Task: estimate the r2SCAN result for the (001) surface of MgF2 in P42/mnm (rutile-type structure, 18.2 Å slab, relaxed in the 1×1 cell, cut between atomic planes 1.52 Å apart, with Mg and F outermost on both sides, for the F atom 1.61 Å below the outermost atom).
Answer: outward displacement from the bulk site -0.06 Å, lateral displacement from the bulk site 0.03 Å, Bader charge -0.86 e and shortest F-Mg distance 1.897 Å

Task: estimate the transition-state theory with Eckart tunneling on PBE0-D3(BJ)//ωB97X-D3(BJ) result for the gas-phase oxygen transfer MoCp2 + N2O → MoOCp2 + N2 (remark: the same calculation in ωB97M-V missed its lab check on rates; spin-contaminated; needs a change of spin, so may be far slower; overstated, as the saddle lies below the reactants).
Answer: log10 of the rate constant in cm³ molecule⁻¹ s⁻¹ (100 °C, singlet path, high-pressure limit) -11.7, log10 of the rate constant in cm³ molecule⁻¹ s⁻¹ (200 °C, singlet path, high-pressure limit) -12.3, log10 of the rate constant in cm³ molecule⁻¹ s⁻¹ (300 °C, singlet path, high-pressure limit) -12.6 and log10 of the rate constant in cm³ molecule⁻¹ s⁻¹ (400 °C, singlet path, high-pressure limit) -12.8